Computed values

crystal & symmetry & method & result \\
\hline
pyrite-type CdS$_{2}$ & - & r2SCAN meta-GGA & rms atomic displacement of cadmium per Cartesian direction at 0 K 0.045 Å; rms atomic displacement of sulfur per Cartesian direction at 0 K 0.053 Å \\
LuNiO3 & P21/c & r2SCAN+U & rms atomic displacement of lutetium per Cartesian direction at 0 K 0.030 Å; rms atomic displacement of nickel per Cartesian direction at 0 K 0.034 Å; rms atomic displacement of oxygen per Cartesian direction at 0 K 0.053 Å \\
AgSe$_{2}$ & Pnnm & r2SCAN meta-GGA & rms atomic displacement of silver per Cartesian direction at 0 K 0.047 Å; rms atomic displacement of selenium per Cartesian direction at 0 K 0.048 Å \\
YAg3P2S8 & C2/c & r2SCAN meta-GGA & rms atomic displacement of silver per Cartesian direction at 0 K 0.053 Å; rms atomic displacement of yttrium per Cartesian direction at 0 K 0.043 Å; rms atomic displacement of phosphorus per Cartesian direction at 0 K 0.048 Å; rms atomic displacement of sulfur per Cartesian direction at 0 K 0.057 Å \\
calcium scandium germanate & Ia-3d & r2SCAN meta-GGA & rms atomic displacement of calcium per Cartesian direction at 0 K 0.047 Å; rms atomic displacement of scandium per Cartesian direction at 0 K 0.040 Å; rms atomic displacement of germanium per Cartesian direction at 0 K 0.034 Å; rms atomic displacement of oxygen per Cartesian direction at 0 K 0.055 Å \\
Y$_{3}$O$_{3}$Se & R-3 & r2SCAN meta-GGA & rms atomic displacement of yttrium per Cartesian direction at 0 K 0.035 Å; rms atomic displacement of oxygen per Cartesian direction at 0 K 0.055 Å; rms atomic displacement of selenium per Cartesian direction at 0 K 0.039 Å \\
hafnium tritelluride & P2$_{1}$/m & r2SCAN+rVV10 & rms atomic displacement of hafnium per Cartesian direction at 0 K 0.033 Å; rms atomic displacement of tellurium per Cartesian direction at 0 K 0.039 Å \\
Cd$_{4}$Te$_{2}$SeS & I-42m & r2SCAN+rVV10 & rms atomic displacement of cadmium per Cartesian direction at 0 K 0.048 Å; rms atomic displacement of tellurium per Cartesian direction at 0 K 0.043 Å; rms atomic displacement of selenium per Cartesian direction at 0 K 0.047 Å; rms atomic displacement of sulfur per Cartesian direction at 0 K 0.055 Å \\